ωB97M-V//r2SCAN+rVV10 gives the reaction Ru(dmpd)* + H2 → RuH(dmpd)* + H* (with that H on an atom that held the fragment) on a-HfO2:OH (6.7 per nm²) with O-Ru(dmpd)* from the O-H* + Ru(dmpd)2 → O-Ru(dmpd)* + Hdmpd step (1.19 nm² periodic slab model) (remark: not checked against measurements; one patch of a glass that a learned potential made; the precursor's own reaction is doubtful) an activation energy from the adsorbed state of 0.92 eV and a transition-state energy referenced to the reactants at infinite separation of 0.55 eV.

transition-state theory on r2SCAN+rVV10 gives the reaction [C6H5N]H* + NiCp2 → [C6H5N]Ni(C5H5)* + CpH (NiCp2 = bis(cyclopentadienyl)nickel) at a full inhibitor layer of aniline (bound by aniline → C6H6N* + ½ H2; 4.5 per nm²), less one molecule per cell, on bare TiN(100) surface (1.78 nm² slab cell, gas phase at 10 Pa) (remark: not checked against measurements; a spectator ligand has slipped on or left its metal; with estimated vibrations) an Arrhenius activation energy for reaction from the adsorbed state (250 °C) of 2.82 eV, a log10 of the prefactor of the reaction from the adsorbed state in s⁻¹ at 250 °C of 12.9, a log10 of the forward rate constant from the adsorbed state (s⁻¹) at 250 °C of -14.3, a log kb (base 10, backward reaction, s⁻¹) at 250 °C of 9.0 and a log10 of the reaction probability at 250 °C of -25.4.

transition-state theory on optB88-vdW//r2SCAN+rVV10 gives tris(acetylacetonato)ruthenium adsorbed on a full inhibitor layer of bis(dimethylamino)dimethylsilane (bound by SiMe2(NMe2)2 → SiC6H17N2* + ½ H2; 1.9 per nm²), less one molecule per cell, on clean (0001) surface of ruthenium (1.57 nm² periodic slab model) (remark: not checked against measurements; it binds more strongly between the inhibitors; rates may be too high at low temperature; with estimated vibrations) an Arrhenius Ea for molecular desorption at 250 °C of 1.44 eV, a log10 of the rate constant for non-dissociative desorption in s⁻¹ at 150 °C of 2.4, a log10 of the rate constant for non-dissociative desorption in s⁻¹ at 250 °C of 5.7 and a log10 of the rate constant for non-dissociative desorption in s⁻¹ at 350 °C of 7.9.

r2SCAN+rVV10 gives the reaction RuO4 → RuO3* + O* on clean (100) surface of copper (1.01 nm² periodic slab model) (remark: not checked against measurements; the path was followed in a higher electronic state) a ΔEr for forming the adsorbed products from the non-interacting reactants, with the surface annealed of -4.26 eV.

transition-state theory on r2SCAN+rVV10 gives the reaction Hf(NMe2)4 → Hf(NMe2)3* + NMe2* (Hf(NMe2)4 = tetrakis(dimethylamido)hafnium) at a full inhibitor layer of octylphosphonic acid (bound by OctPO3H2 → PC8H18O3* + ½ H2; 5.4 per nm²) on bare W(110) (1.48 nm² cell, gas at 10 Pa) (remark: not checked against measurements; a surface atom is drawn up, over an unknown barrier; from a constrained structure, not a true saddle; its electronic state is in doubt; the final products' energy is unknown; the inhibitors move aside, over an unknown barrier; with estimated vibrations) a log10 of the site-normalised net rate (s⁻¹) at 150 °C, parallel reactions not considered of -184.0, a log10 of the site-normalised net rate (s⁻¹) at 250 °C, parallel reactions not considered of -150.2 and a log10 of the site-normalised net rate (s⁻¹) at 350 °C, parallel reactions not considered of -127.2.

transition-state theory on r2SCAN+rVV10 predicts that tricarbonyl(trimethylenemethane)ruthenium adsorbed on a full inhibitor layer of (dimethylamino)trimethylsilane (bound by SiMe3(NMe2) + H* → SiC3H9* + C2H7N; 2.5 per nm²), less one molecule per cell, on (101) surface of α-cristobalite SiO2 with 4.9 single Si-OH groups per nm² (1.63 nm² slab cell, gas phase at 10 Pa) (remark: not checked against measurements; with estimated vibrations) has a log10 of the equilibrium fractional coverage by the intact molecule at 250 °C, ignoring reactions of -7.2.